Simulation summary

Crystal; Symmetry; Functional; Colour CIELAB (L*); Colour CIELAB (a*); Colour CIELAB (b*); Colour CIELAB (C*)
AuCu6Ge; P-6m2, #187; r2SCAN; 86; 2; 6; 6
AgSc2; Pnma, #62; r2SCAN; 73; 2; -1; 2
PtTi10Sb5; I422, #97; r2SCAN; 71; 6; 0.00; 6
PdY2Se; Cmcm, #63; r2SCAN; 70; -1; 14; 14
PdTe2; Cmc21; r2SCAN+rVV10; 86; -2; 0.00; 2
GaMnV4; P4/mmm, #123; r2SCAN; 79; 0.00; 0.00; 0.00
AlAg4; I4/m, #87; r2SCAN; 89; 8; 13; 15
IrMgGe; P-62m, #189; r2SCAN; 80; -5; 8; 10